MnFe6Ge6 in P6/mmm / r2SCAN meta-GGA / minimum site-exchange energy of two unlike atoms: 0.79 eV
ZnWN2 in P63/mmc, elements: metals / r2SCAN meta-GGA / minimum site-exchange energy of two unlike atoms: 5.80 eV